DFT results

1. Mn6AlBSb (space group P-6, #174): PET-OMat-S (machine-learned potential) lowest optical phonon at the zone centre (negative if imaginary) 98.57 cm⁻¹
2. KCuTiN2 (space group P-4m2), -0.5% biaxial strain in the (001) plane: PBEsol lowest optical phonon at the zone centre (negative if imaginary) 92.04 cm⁻¹
3. NaTl-type LiCd (space group Fd-3m): PBE lowest optical phonon at the zone centre (negative if imaginary) 111.1 cm⁻¹
4. Re3Mn3In2C2 (space group Pmmm, #47): PBEsol (remark: not the ground state) lowest optical phonon at the zone centre (negative if imaginary) 70.44 cm⁻¹